With r2SCAN+SOC, we obtain for a neutral Ga(Sb) center in Ca4GaSb (#123) (24-atom supercell, referenced to the pure elements) a formation enthalpy of 2.64 eV. Calculations on a neutral H interstitial in ScZr4 (C2/m) (30-atom cell, Sc-rich) with r2SCAN+SOC (remark: doubtful: it includes the strain energy of another functional's geometry) yield a formation enthalpy of -0.79 eV. With HSE06, we obtain for a neutral Vac(Sc) center (13-fold site) in Sc6PtSn2 (#157) (27-atom supercell, referenced to the pure elements) (remark: doubtful: it includes the strain energy of another functional's geometry) a formation enthalpy of 1.80 eV. Calculations on a neutral Ag(Sc) center (next to 7 Ag, 1 Cu and 6 Sc) in Sc6Ag5Cu (#71) (24-atom supercell, referenced to the pure elements) with r²SCAN yield a formation enthalpy of 0.69 eV. Calculations on a neutral Ge(i) center in Ca2Pt3AlGe4 (#115) (30-atom supercell, referenced to the pure elements) with MACE-MPA-0 (machine-learned potential) yield a formation enthalpy of 2.15 eV. Calculations on a neutral Al(i) center in Ga3Al4As6Sb (#44) (28-atom supercell, referenced to the pure elements) with SevenNet-0 (machine-learned potential) yield a formation enthalpy of 1.59 eV. Calculations on a neutral Pt(Zn) center (9-fold site) in Y2PtZn5 (#11) (32-atom supercell, referenced to the pure elements) with PBEsol yield a formation enthalpy of -0.93 eV. With rev-vdW-DF2, we obtain for a neutral Vac(S) center in LaYPS (#160) (52-atom supercell, referenced to the pure elements) (remark: doubtful: it includes the strain energy of another functional's geometry) a formation enthalpy of 5.02 eV. Calculations on a neutral Vac(Al) center (site 2 of 5) in ZnGa3Al12 (#123) (32-atom supercell, referenced to the pure elements) with r2SCAN+SOC (remark: doubtful) yield a formation enthalpy of 0.11 eV. Calculations on a neutral Cr(S) center (next to 2 Cr, 1 Ga and 1 Mn) in Mn2Cr3GaS8 (#166) (28-atom supercell, referenced to the pure elements) with HSE06 (remark: doubtful: it includes the strain energy of another functional's geometry) yield a formation enthalpy of 6.44 eV. Calculations on a neutral Vac(Cu) center in Pt9Cu3B5 (#189) (34-atom supercell, referenced to the pure elements) with PET-OMat-S (machine-learned potential) yield a formation enthalpy of 0.57 eV. With PBEsol, we obtain for a neutral Vac(Sc) center (next to 1 Au and 6 Ga) in Sc4AuGa3 (#25) (32-atom supercell, referenced to the pure elements) a formation enthalpy of 2.62 eV.